{"compound": "YPd2Ga", "space_group": "Pnma, no. 62", "method": "DFT (r2SCAN)", "rigidity modulus [GPa]": 35, "modulus of elasticity in tension [GPa]": 95}
{"compound": "YMoO3", "space_group": "Pnma, no. 62", "method": "DFT (r2SCAN)", "rigidity modulus [GPa]": 72, "modulus of elasticity in tension [GPa]": 191}
{"compound": "Ti3Mn2Au", "space_group": "P-3m1, no. 164", "method": "DFT (r2SCAN)", "rigidity modulus [GPa]": 24, "modulus of elasticity in tension [GPa]": 67}
{"compound": "BiZr4Te3", "space_group": "P-6m2", "method": "DFT (r2SCAN)", "rigidity modulus [GPa]": 62, "modulus of elasticity in tension [GPa]": 152}
{"compound": "Nb3Sb2Te5", "space_group": "I-43m, no. 217", "method": "r2SCAN+rVV10", "rigidity modulus [GPa]": 73, "modulus of elasticity in tension [GPa]": 176}
{"compound": "Ta4GaB", "space_group": "P4/mcc, no. 124", "method": "DFT (r2SCAN)", "rigidity modulus [GPa]": 146, "modulus of elasticity in tension [GPa]": 360}
{"compound": "Tc5Co2", "space_group": "R-3m", "method": "DFT (r2SCAN)", "rigidity modulus [GPa]": 95, "modulus of elasticity in tension [GPa]": 253}
{"compound": "CaSc2S4", "space_group": "Pnma, no. 62", "method": "r2SCAN+rVV10", "rigidity modulus [GPa]": 42, "modulus of elasticity in tension [GPa]": 107}
{"compound": "Hg3Se2S", "space_group": "Imm2, no. 44", "method": "r2SCAN+rVV10", "rigidity modulus [GPa]": 13, "modulus of elasticity in tension [GPa]": 35}
{"compound": "Gd4Ni3C5", "space_group": "C2/m, no. 12", "method": "DFT (r2SCAN)", "rigidity modulus [GPa]": 53, "modulus of elasticity in tension [GPa]": 138}
{"compound": "La2Ga2Si", "space_group": "Cmcm, no. 63", "method": "r2SCAN+rVV10", "rigidity modulus [GPa]": 47, "modulus of elasticity in tension [GPa]": 115}
{"compound": "Ni2PtSi4", "space_group": "R-3m, no. 166", "method": "DFT (r2SCAN)", "rigidity modulus [GPa]": 73, "modulus of elasticity in tension [GPa]": 192}
{"compound": "Cd4Ta2O9", "space_group": "P-3c1, no. 165", "method": "DFT (r2SCAN)", "rigidity modulus [GPa]": 45, "modulus of elasticity in tension [GPa]": 122}
{"compound": "Rb6AlSb3", "space_group": "P21/m, no. 11", "method": "r2SCAN+rVV10", "rigidity modulus [GPa]": 8, "modulus of elasticity in tension [GPa]": 21}
{"compound": "Sc2Nb3Ge3", "space_group": "Amm2", "method": "DFT (r2SCAN)", "rigidity modulus [GPa]": 81, "modulus of elasticity in tension [GPa]": 204}
{"compound": "Sc5ZrN4", "space_group": "C2/m, no. 12", "method": "DFT (r2SCAN)", "rigidity modulus [GPa]": 108, "modulus of elasticity in tension [GPa]": 262}
{"compound": "NbSi", "space_group": "Pnma, no. 62", "method": "r2SCAN+rVV10", "rigidity modulus [GPa]": 104, "modulus of elasticity in tension [GPa]": 267}
{"compound": "La2NiS", "space_group": "Cmcm", "method": "r2SCAN+rVV10", "rigidity modulus [GPa]": 24, "modulus of elasticity in tension [GPa]": 64}
{"compound": "ScHf5N6", "space_group": "C2/m, no. 12", "method": "DFT (PBEsol)", "rigidity modulus [GPa]": 174, "modulus of elasticity in tension [GPa]": 430}
{"compound": "GaTi4N3", "space_group": "P63/mmc, no. 194", "method": "DFT (r2SCAN)", "rigidity modulus [GPa]": 158, "modulus of elasticity in tension [GPa]": 381}
{"compound": "U2Co21B6", "space_group": "Fm-3m", "method": "DFT (r2SCAN)", "rigidity modulus [GPa]": 88, "modulus of elasticity in tension [GPa]": 234}
{"compound": "Bi3Sb", "space_group": "R3m, no. 160", "method": "DFT (r2SCAN)", "rigidity modulus [GPa]": 15, "modulus of elasticity in tension [GPa]": 38}
{"compound": "Li2In", "space_group": "Cmcm, no. 63", "method": "DFT (r2SCAN)", "rigidity modulus [GPa]": 23, "modulus of elasticity in tension [GPa]": 56}
{"compound": "NiCu3", "space_group": "Pm-3m, no. 221", "method": "DFT (r2SCAN)", "rigidity modulus [GPa]": 59, "modulus of elasticity in tension [GPa]": 159}